1. In-Zn-O in the amorphous phase (In:Zn at. ratio 1:2), Zn atom (bonded to 4 O at 1.92 to 2.10 Å), defect-free, melt-quenched sample 2: LAK on r2SCAN geometries (remark: such values missed their lab check; a learned potential made the glass) C_Q(⁶⁷Zn) 25.2 MHz
2. In-Zn-O in the amorphous phase (In:Zn at. ratio 1:1), Zn atom (bonded to 4 O; 2.71 Å from the defect) at an O vacancy holding one H (charge +1; as H on metal; the missing O was bonded to 1 In and 3 Zn; nearest metals Zn at 1.9 Å, Zn at 2.0 Å, Zn at 2.1 Å, Zn at 2.7 Å and In at 3.0 Å): r2SCAN (remark: such values missed their lab check; a learned potential made the glass; includes a lasting rearrangement of the glass; the sign means little, as η is near 1) C_Q(⁶⁷Zn) -19.6 MHz, EFG asymmetry parameter η 0.92
3. low-density amorphous InGaZnO4 (5.53 g/cm³), Zn atom (bonded to 5 O; 2.37 Å from the defect) at interstitial H (charge +1; as a hydroxyl; nearest metals Zn at 2.3 Å, Zn at 2.4 Å, In at 2.5 Å, Ga at 2.7 Å and Ga at 3.4 Å): HSE06 on r2SCAN geometries (remark: such values missed their lab check; a learned potential made the glass) C_Q(⁶⁷Zn) 14.1 MHz
4. amorphous InGaZnO_x (In/Ga/Zn molar ratio 1/1/2), Zn atom (bonded to 4 O; 3.01 Å from the defect) at an O vacancy holding one H (charge -1; as H on metal; the missing O was bonded to 2 Ga and 1 Zn; nearest metals Ga at 1.6 Å, Zn at 2.0 Å, In at 3.0 Å, Zn at 3.2 Å and Zn at 3.4 Å): r2SCAN (remark: such values missed their lab check; a learned potential made the glass; it may ionize in a larger cell; metals trap two of the electrons, and in HSE06 such forms are almost never as stable as charge +1; includes a lasting rearrangement of the glass) C_Q(⁶⁷Zn) 31.9 MHz, EFG asymmetry parameter η 0.59
5. amorphous InGaZnO_x (In/Ga/Zn molar ratio 5/1/6), Zn atom (bonded to 4 O; 3.77 Å from the defect) at an O vacancy (charge 0; the missing O was bonded to 2 In and 2 Zn; nearest metals Zn at 1.7 Å, In at 1.8 Å, In at 2.0 Å, Zn at 2.4 Å and Zn at 3.1 Å): r2SCAN (remark: such values missed their lab check; a learned potential made the glass) C_Q(⁶⁷Zn) 15.2 MHz, EFG asymmetry parameter η 0.48
6. amorphous InGaZnO_x (In/Ga/Zn molar ratio 1/3/2), Zn atom (bonded to 3 O at 1.88 to 1.92 Å), defect-free, melt-quenched sample 3: r2SCAN (remark: such values missed their lab check; a learned potential made the glass) C_Q(⁶⁷Zn) 51.8 MHz, EFG asymmetry parameter η 0.25
7. amorphous InGaZnO_x (In/Ga/Zn molar ratio 2/1/2), Zn atom (bonded to 4 O at 1.88 to 2.04 Å), defect-free, melt-quenched sample 2: r2SCAN with semicore states (remark: such values missed their lab check; a learned potential made the glass) C_Q(⁶⁷Zn) -23.0 MHz
8. amorphous InGaZnO_x (In/Ga/Zn molar ratio 1/1/4), Zn atom (bonded to 4 O; 3.32 Å from the defect) at an O vacancy (charge +2; the missing O was bonded to 4 Zn; nearest metals Zn at 2.0 Å, Zn at 2.1 Å, Zn at 2.2 Å, Zn at 2.8 Å and Zn at 3.3 Å): r2SCAN (remark: such values missed their lab check; a learned potential made the glass) C_Q(⁶⁷Zn) -19.6 MHz, EFG asymmetry parameter η 0.37
9. amorphous In-Ga-Zn oxide (In:Ga:Zn = 2:1:1), Zn atom (bonded to 4 O at 1.92 to 2.11 Å), defect-free, quenched sample 7: LAK on r2SCAN geometries (remark: such values missed their lab check; a learned potential made the glass) C_Q(⁶⁷Zn) 22.7 MHz
10. Ga-Zn-O in the amorphous phase (Ga:Zn at. ratio 1:5), Zn atom (with a share of the trapped electrons; neighbours O at 1.95, 1.97 and 2.16 Å; nearest metal Zn at 2.55 Å; 1.59 Å from the defect) at an O vacancy (charge 0; the missing O was bonded to 4 Zn; nearest metals Zn at 1.6 Å, Zn at 1.7 Å, Zn at 1.7 Å, Zn at 1.9 Å and Zn at 3.7 Å): LAK on r2SCAN geometries (remark: such values missed their lab check; a learned potential made the glass) C_Q(⁶⁷Zn) 18.7 MHz, EFG asymmetry parameter η 0.29
11. amorphous In-Zn oxide (In:Zn = 1:3), Zn atom (bonded to 4 O; 3.02 Å from the defect) at interstitial H (charge +1; as a hydroxyl; nearest metals Zn at 2.4 Å, Zn at 2.4 Å, Zn at 2.5 Å, Zn at 2.9 Å and Zn at 2.9 Å): HSE06 on r2SCAN geometries (remark: such values missed their lab check; a learned potential made the glass) C_Q(⁶⁷Zn) 20.7 MHz
12. amorphous In-Ga-Zn oxide (In:Ga:Zn = 3:1:2), Zn atom (bonded to 4 O at 1.93 to 2.02 Å), defect-free, quenched sample 6: LAK on r2SCAN geometries (remark: such values missed their lab check; a learned potential made the glass) C_Q(⁶⁷Zn) 15.4 MHz
13. amorphous In-Ga-Zn oxide (In:Ga:Zn = 5:1:3), Zn atom (bonded to 4 O; to 5 O without the defect; 2.74 Å from the defect) at an O vacancy holding one H (charge -1; as H on metal; the missing O was bonded to 2 In, 1 Ga and 1 Zn; nearest metals In at 1.8 Å, In at 1.9 Å, In at 2.7 Å, In at 3.3 Å and Ga at 3.6 Å): LAK on r2SCAN geometries (remark: such values missed their lab check; a learned potential made the glass; it may ionize in a larger cell; metals trap two of the electrons, and in HSE06 such forms are almost never as stable as charge +1; the sign means little, as η is near 1) C_Q(⁶⁷Zn) -20.3 MHz
14. amorphous InGaZnO_x (In/Ga/Zn molar ratio 3/1/1), Zn atom (bonded to 5 O at 2.03 to 2.15 Å), defect-free, melt-quenched sample 1: HSE06 on r2SCAN geometries (remark: such values missed their lab check; a learned potential made the glass) C_Q(⁶⁷Zn) 18.3 MHz
15. Ga-Zn-O in the amorphous phase (Ga:Zn at. ratio 1:2), Zn atom (bonded to 4 O; 3.71 Å from the defect) at interstitial H (charge -1; as a hydroxyl; nearest metals Zn at 2.3 Å, Zn at 2.4 Å, Ga at 2.6 Å, Ga at 2.6 Å and Ga at 2.9 Å): HSE06 on r2SCAN geometries (remark: such values missed their lab check; a learned potential made the glass; metals trap two of the electrons, and in HSE06 such forms are almost never as stable as charge +1) C_Q(⁶⁷Zn) -18.7 MHz
16. amorphous In-Ga-Zn oxide (In:Ga:Zn = 1:3:6), Zn atom (bonded to 4 O; 2.79 Å from the defect) at an O vacancy holding one H (charge -1; as H on metal; the missing O was bonded to 1 In and 2 Zn; nearest metals Zn at 1.8 Å, In at 2.1 Å, Zn at 2.8 Å, Zn at 2.8 Å and Zn at 3.0 Å): HSE06 on r2SCAN geometries (remark: such values missed their lab check; a learned potential made the glass; it may ionize in a larger cell; metals trap two of the electrons, and in HSE06 such forms are almost never as stable as charge +1) C_Q(⁶⁷Zn) 17.5 MHz
17. In-Zn-O in the amorphous phase (In:Zn at. ratio 1:5), Zn atom (bonded to 5 O at 1.99 to 2.36 Å), defect-free, melt-quenched sample 1: r2SCAN with semicore states (remark: such values missed their lab check; a learned potential made the glass) C_Q(⁶⁷Zn) 26.9 MHz
18. amorphous InGaZnO_x (In/Ga/Zn molar ratio 4/2/3), Zn atom (bonded to 4 O; 3.16 Å from the defect) at an O vacancy (charge 0; the missing O was bonded to 3 In; nearest metals In at 1.6 Å, In at 2.0 Å, In at 2.2 Å, Ga at 3.0 Å and Zn at 3.2 Å): r2SCAN (remark: such values missed their lab check; a learned potential made the glass) C_Q(⁶⁷Zn) 24.2 MHz, EFG asymmetry parameter η 0.23
19. amorphous InGaZnO_x (In/Ga/Zn molar ratio 4/1/1), Zn atom (bonded to 4 O at 1.91 to 2.06 Å), defect-free, melt-quenched sample 1: r2SCAN with semicore states (remark: such values missed their lab check; a learned potential made the glass; the sign means little, as η is near 1) C_Q(⁶⁷Zn) 24.6 MHz
20. amorphous Ga-Zn oxide (Ga:Zn = 1:1), Zn atom (bonded to 4 O; 3.80 Å from the defect) at an O vacancy (charge 0; the missing O was bonded to 2 Ga and 2 Zn; nearest metals Zn at 1.7 Å, Ga at 1.8 Å, Ga at 1.8 Å, Zn at 2.6 Å and Zn at 3.1 Å): LAK on r2SCAN geometries (remark: such values missed their lab check; a learned potential made the glass) C_Q(⁶⁷Zn) -18.0 MHz